First-principles data

We ran HSE06@PBE on a Br substitutional on I (Br$_{\mathrm{I}}$) in rock salt RbI (space group No. 225) (1 in 16) and found that its calculated widest gap near the Fermi level is 4.678 eV and its calculated gap between filled and empty levels is 4.678 eV. In the lab, undoped RbI (rocksalt, Fm-3m) shows a band gap of 6.1 eV. When a Cd substitutional on Ba (Cd$_{\mathrm{Ba}}$) in Ba$_2$HfZrO$_6$ (space group No. 123) (1 in 8) is calculated with r²SCAN, the calculated widest gap near the Fermi level is 2.968 eV and the calculated gap between filled and empty levels is 2.968 eV. We ran GGA-PBE on a Ni substitutional on Ti (Ni$_{\mathrm{Ti}}$) in BaTiO$_3$ (space group No. 38) (under +1% of biaxial strain in the (001) plane, 16.7% Ni) and found that its calculated widest gap near the Fermi level is 0.951 eV and its calculated gap between filled and empty levels is 0.420 eV. When undoped BaTiO3 (tetragonal, P4mm) is measured, the band gap is 3.2 eV. When a neutral Li-on-Mg antisite defect (Li$_{\mathrm{Mg}}$) in LiMgAs (space group No. 216) (48-atom cell) is calculated with r²SCAN, the calculated widest gap near the Fermi level is 1.776 eV and the calculated gap between filled and empty levels is 0.000 eV.